ordered Fr2MgSe1.5S0.5 (Cm) | hybrid DFT (HSE06) | D_calc 5.249 g/cc | average nearest-neighbour interatomic distance 3.005 Å | lattice parameter a 16.29 Å | b 6.785 Å | c-axis length 7.745 Å | angle β between the conventional lattice vectors a and c 116.6 degrees